Formula & Space group & Case & Method & Result \\
\hline
C$_4$Si & No. 160 & under uniaxial strain of -2.4% in the [0001] direction & PBEsol & volume 7.4 A^3/atom \\
ordered Hg$_{0.25}$Zn$_{0.75}$S$_{0.25}$Se$_{0.75}$ & No. 8 & +2.4% isotropic strain within the (001) plane & r2SCAN & volume 23.9 A^3/atom \\
SeO2 & P42/mbc & -2.4% uniaxial strain along [100] & rev-vdW-DF2 & calculated E$_g$ (direct) 3.532 eV \\
Ga$_3$La & No. 139 & with the lattice vectors of YGa$_3$ & r2SCAN & DOS within ~0.4 eV of E$_F$ 0.556 states/eV per atom \\